Compound	System	Functional	Remark	out-of-plane electric field E$_z$ inside the film (negative if antiparallel to P) [MV/cm]
ferroelectric Pca2_1 Hf$_{0.5}$Zr$_{0.5}$O$_2$(001) film sandwiched between Ti-terminated TiN(111) electrodes under short-circuit conditions	8 cation planes thick, ordered alloy, rock-salt TiN strained to fit the film, abrupt single-domain model, polarization counted from cubic fluorite, with Nb in place of all the outermost cations and 1/2 O added for each outermost cation at its top interface, polarized away from the top interface	TASK on r2SCAN+rVV10 geometries	not checked against measurements; the film became distorted at an interface	-8.1